Calculated properties

r2SCAN ΔSCF on HSE06 geometries run on structural model 2 of SiO2 on (001)-oriented Si, Si atom (bonded to 4 Si at 2.33 to 2.48 Å; 2.6 Å from the defect's centre; 3.6 Å into the Si from the interface) at interstitial H (charge -1; 2.5 Å into the Si from the interface) in a stack (remark: atoms' shifts narrowly missed their lab check; one small model of the interface; the frozen core made Si's shifts 12% too large in test molecules) finished: Si 2p core-level shift relative to the same atom in the defect-free structure = -0.80 eV